DFT results

| Crystal | Symmetry | Theory | High-frequency dielectric constant ε∞ | Ionic contribution to the dielectric constant | Refraction index | Linear birefringence | Optical reflectivity at photon energies below Eg | Electronic polarizability [Å³ per formula unit] |
|---|---|---|---|---|---|---|---|---|
| TbMoO4F | P21/c | DFT (r2SCAN) | 3.49 | 6.34 | 1.87 | 0.048 | 0.092 | 10.7 |